DFT results

Q: What does DFT-PBEsol give for Ti3IrRh2 (P4/mmm)?
A: The K_0 is 223 GPa.

Task: estimate the DFT-PBEsol result for NbAu5 (Cmmm).
Answer: K_0 179 GPa

Q: What does MACE-MPA-0 (machine-learned potential) give for Zr2Ti2CoIrSi4 (C222)?
A: The K_0 is 161 GPa.

Task: estimate the DFT-PBEsol result for Sr2PdPtBi2 (Pc).
Answer: K_0 60 GPa

Q: What does DFT-PBEsol give for Ag2ZnSiS3Se (Cm)?
A: The K_0 is 69 GPa.

Task: estimate the DFT-HSE06 result for YZrB4 (P6/mmm) (m/n superlattice, m = 1, n = 1).
Answer: K_0 208 GPa

Task: estimate the DFT-PBEsol result for CaSn3Se4 (Cmmm).
Answer: K_0 55 GPa

Task: estimate the DFT-HSE06 result for LaYGaGe (Amm2).
Answer: K_0 68 GPa

Task: estimate the BEEF-vdW result for ScRh2Ni (P4/mmm).
Answer: K_0 164 GPa

Task: estimate the PET-MAD-S 1.6 (machine-learned potential) result for Cs4BiAsSb4 (Fmm2).
Answer: K_0 9 GPa

Q: What does MACE-MPA-0+D3(BJ) (machine-learned potential) give for BaB2HfO6 (R-3)?
A: The K_0 is 99 GPa.

Q: What does rVV10 give for nickel indium sulfide (C2/m)?
A: The K_0 is 41 GPa.

Task: estimate the MACE-MPA-0 (machine-learned potential) result for Hf2MoAg (P4/mmm).
Answer: K_0 134 GPa

Q: What does DFT-r2SCAN give for V5Pt (Cmmm)?
A: The K_0 is 219 GPa.

Q: What does DFT-HSE06 give for Al4AsSe3 (I4/mmm)?
A: The K_0 is 78 GPa.

Task: estimate the PET-MAD-S 1.6 (machine-learned potential) result for Fr3CsBr4I4 (Amm2).
Answer: K_0 10 GPa

Q: What does DFT-r2SCAN give for Ta2Si (I4/mcm)?
A: The K_0 is 229 GPa.

Q: What does MEAM (force field) give for CoNi5 (P4/mmm)?
A: The K_0 is 195 GPa.

Q: What does DFT-PBEsol give for CsLaTe2 (R-3m)?
A: The K_0 is 27 GPa.

Q: What does DFT-PBEsol give for YSc2InN4 (P4/mmm)?
A: The K_0 is 188 GPa.

Q: What does SevenNet-0 (machine-learned potential) give for Pt2ZnAl (P4/mmm)?
A: The K_0 is 176 GPa.

Task: estimate the DFT-PBEsol result for MgGaAlSe2Te2 (P1).
Answer: K_0 31 GPa

Task: estimate the PET-OMat-S (machine-learned potential) result for Sc5AlN6 (Cmmm).
Answer: K_0 196 GPa

Q: What does MACE-MPA-0 (machine-learned potential) give for MgHfPtZn (F-43m)?
A: The K_0 is 124 GPa.

Task: estimate the PET-MAD-S 1.6 (machine-learned potential) result for InGa4P4Sb (R3m).
Answer: K_0 68 GPa

Q: What does MACE-MPA-0 (machine-learned potential) give for Ca2BiSb2 (Immm)?
A: The K_0 is 39 GPa.

Task: estimate the PET-OMat-S (machine-learned potential) result for Hg2Zn2Se3Te (P-4m2).
Answer: K_0 46 GPa

Task: estimate the SevenNet-l3i5 (machine-learned potential) result for MgBi2F8 (C2/m).
Answer: K_0 61 GPa

Task: estimate the PET-MAD-S 1.6 (machine-learned potential) result for VB3 (R-3m).
Answer: K_0 221 GPa

Q: What does PET-OMAD-S (machine-learned potential) give for W2Ru5Al (Amm2)?
A: The K_0 is 282 GPa.

Q: What does MACE-MPA-0 (machine-learned potential) give for Cu3VS3Se (R3m)?
A: The K_0 is 41 GPa.

Q: What does DFT (LDA) give for SiGe4C (P3m1)?
A: The K_0 is 96 GPa.